Computed values

the gas-phase reaction SiCpMe3 → SiCpMe2 + Me by a collision-limit estimate on CCSD(T)//PBE0-D3(BJ) (remark: not checked against measurements) -> upper limit of log10 k∞ (k∞ in s⁻¹) at 200 °C -23.4, upper limit of log10 k∞ (k∞ in s⁻¹) at 300 °C -16.1, upper limit of log10 k∞ (k∞ in s⁻¹) at 400 °C -10.9